The (111) surface of HfC in Fm-3m (16.1 Å slab, with a stepped cut in a cell of 6.56 × 6.56 Å at 60°, on one of the slab's two faces, for the outermost C atom) was studied in DFT-r2SCAN (remark: r2SCAN probably overstates the clean faces' magnetism; may depend on the slab's thickness), where its Bader atomic charge (minimum of 2 unique values) equals -1.64 e, its Bader charge (higher of 2 distinct values) equals -1.12 e, its shortest carbon-hafnium distance equals 2.125 Å, its atomic magnetic moment, the lower of its 2 distinct values equals 0.03 μB, its μ_max of 2 distinct atomic magnetic moments equals 0.09 μB and its minimum C-C distance equals 1.304 Å.
The (311) face of cubic carbon in Fd3̄m (18.2 Å slab, cut between atomic planes 0.80 Å apart, reconstructed in a cell of 4.36 × 5.03 Å at 107°, for the outermost C atom) was studied in DFT-r2SCAN, where its partial charge from Bader analysis equals 0.04 e, its shortest C-C distance, lower of its 2 distinct values equals 1.363 Å and its shortest C-C distance, higher of its 2 distinct values equals 1.366 Å.
The (10-10) surface of HfS2 in P-3m1 (1T polytype, 15.7 Å slab, with a stepped cut in a cell of 3.63 × 11.75 Å, for the outermost S atom) was studied in r²SCAN+rVV10 (remark: may depend on the slab's thickness), where its partial charge from Bader analysis equals -0.99 e and its shortest sulfur-hafnium distance equals 2.406 Å.
The (001) face of tetragonal barium titanium oxide in P4mm (tetragonal perovskite structure, 16.5 Å slab, with a stepped cut in a cell of 7.94 × 7.94 Å, on one of the slab's two faces, for the O atom 1.76 Å below the outermost atom) was studied in DFT-r2SCAN (remark: in r2SCAN the structure is unstable, or nearly so, even before it's strained; may depend on the slab's thickness), where its partial charge from Bader analysis equals -1.23 e and its shortest oxygen-titanium distance equals 1.859 Å.